{"formula": "ordered Ge0.5Si2.5N4", "sg": "Pm", "case": "-0.75% biaxial strain parallel to (001)", "xc": "GFN1-xTB (tight binding)", "calculated minimum direct band gap [eV]": 4.164}